{"formula": "CoCp(CO)2 adsorbed on bare bixbyite In2O3(111)", "case": "coverage 0.56 per nm², intact", "xc": "r2SCAN+rVV10", "remark": "not checked against measurements", "adsorption energy E_ads (negative = exothermic) [eV]": -1.31}
{"formula": "TiCl4 adsorbed on H-precovered (17.1 nm⁻²) Al-terminated Al3Ti(110)", "case": "cell cross-section 1.4 nm^2", "xc": "RPBE//rev-vdW-DF2", "remark": "the same calculation in rev-vdW-DF2 missed its lab check on clean surfaces; an adsorbed state may be short-lived; the search may have missed a lower arrangement of the layer", "E_ads (negative if bound) [eV]": -0.10}
{"formula": "CH4 on a bare zinc-blende-phase ZnS(110) slab", "case": "not dissociated, surface concentration 0.82E14 cm-2", "xc": "RPBE-D3//r2SCAN+rVV10", "remark": "the same calculation in r2SCAN+rVV10 missed its lab check", "adsorption energy E_ads (negative = exothermic) [eV]": -0.22}
{"formula": "SiCl4 at Si-terminated MoSi2(112) (tetragonal polymorph) precovered by 8.1 CO per nm²", "case": "cell cross-section 1.24 nm^2", "xc": "r2SCAN+rVV10//rev-vdW-DF2", "remark": "the same calculation in rev-vdW-DF2 missed its lab check on clean surfaces; the surface itself rearranges; the layer rearranges into a lower form than its reference; an adsorbed state may be short-lived; the layer has a lower arrangement that the search missed; may include a further rebuilding of the surface", "E_ads (negative if bound) [eV]": -0.54, "change in adsorption energy relative to the clean surface (positive = weaker binding) [eV]": -0.11}
{"formula": "AlH3(N(CH3)3) on Al/Ni-terminated NiAl(110) with 3.2 PF3 nm⁻² preadsorbed", "case": "cell cross-section 0.94 nm^2", "xc": "r2SCAN+rVV10//rev-vdW-DF2", "remark": "the same calculation in rev-vdW-DF2 missed its lab check on clean surfaces", "E_ads (negative if bound) [eV]": -2.46, "change in adsorption energy relative to the clean surface (positive = weaker binding) [eV]": -0.12}
{"formula": "Rh(acac)(CO)2 adsorbed on Rh(211) precovered with 11.2 H per nm²", "case": "1.78 nm² cell, acac: acetylacetonate", "xc": "optB88-vdW//rev-vdW-DF2", "remark": "the same calculation in rev-vdW-DF2 missed its lab check on clean surfaces", "E_ads (negative if bound) [eV]": -2.86}
{"formula": "clean amorphous Al2O3 with adsorbed NH2", "case": "not dissociated, surface concentration 0.90E14 cm-2", "xc": "rev-vdW-DF2//r2SCAN+rVV10", "remark": "not checked against measurements; one small patch, and a learned potential made the glass", "adsorption energy E_ads (negative = exothermic) [eV]": -1.80}
{"formula": "acetylacetone (enol) adsorbed on bare tetragonal W2N(001), of the β-Mo2N type", "case": "not dissociated, surface concentration 0.68E14 cm-2", "xc": "vdW-DF2", "remark": "the same calculation in r2SCAN+rVV10 missed its lab check; the surface is metastable, as it has a lower form", "adsorption energy E_ads (negative = exothermic) [eV]": -2.45}
{"formula": "NO adsorbed on the Al/Ru-terminated RuAl(110) surface", "xc": "rev-vdW-DF2", "remark": "this method missed its lab check", "E_ads (negative if bound) [eV]": -2.85, "formation energy relative to NH3(g), H2O(g) and H2(g) [eV]": 1.36}
{"formula": "CH3CH2I on Ru(0001) precovered with 1.3 ethylbenzene molecules per nm²", "case": "1.59 nm² cell, PhEt: ethylbenzene", "xc": "RPBE//rev-vdW-DF2", "remark": "the same calculation in rev-vdW-DF2 missed its lab check on clean surfaces", "E_ads (negative if bound) [eV]": -0.08}
{"formula": "CH3CN adsorbed on Co-precovered (2.7 nm⁻²) Si-terminated CoSi2(111)", "case": "cell cross-section 1.12 nm^2", "xc": "r2SCAN+rVV10//rev-vdW-DF2", "remark": "the same calculation in rev-vdW-DF2 missed its lab check on clean surfaces; may include the slab's own magnetism", "E_ads (negative if bound) [eV]": -1.33, "change in adsorption energy relative to the clean surface (positive = weaker binding) [eV]": 0.18}
{"formula": "CO adsorbed on Si(111), with one F on each top Si atom", "case": "coverage 0.87 per nm², intact", "xc": "RPBE-D3//r2SCAN+rVV10", "remark": "not checked against measurements; an idealized termination", "adsorption energy E_ads (negative = exothermic) [eV]": -0.09}
{"formula": "HF adsorbed on Al-terminated Ni2Al3(10-11)", "xc": "RPBE//rev-vdW-DF2", "remark": "the same calculation in rev-vdW-DF2 missed its lab check", "E_ads (negative if bound) [eV]": -0.14}
{"formula": "Ir(EtCp)(CO)2 adsorbed on Ir(111) precovered with 1.9 (EtCp) per nm²", "case": "1.61 nm² cell", "xc": "r2SCAN+rVV10//rev-vdW-DF2", "remark": "the same calculation in rev-vdW-DF2 missed its lab check on clean surfaces; an adsorbate's ring lies on the surface, and has nearly left its metal", "E_ads (negative if bound) [eV]": -3.53, "change in adsorption energy relative to the clean surface (positive = weaker binding) [eV]": 0.69}
{"formula": "HCOOH adsorbed on Mo(110) precovered with 5.3 I per nm²", "case": "1.12 nm² cell", "xc": "rev-vdW-DF2", "remark": "this method missed its lab check on clean surfaces", "E_ads (negative if bound) [eV]": -0.84, "change in adsorption energy relative to the clean surface (positive = weaker binding) [eV]": 0.85}
{"formula": "SiH2I2 adsorbed on Si-terminated MnP-type RhSi(011) (axes b < a < c) precovered with 8.8 Cl per nm²", "case": "cell cross-section 1.58 nm^2", "xc": "optB88-vdW//rev-vdW-DF2", "remark": "the same calculation in rev-vdW-DF2 missed its lab check on clean surfaces", "E_ads (negative if bound) [eV]": -0.53}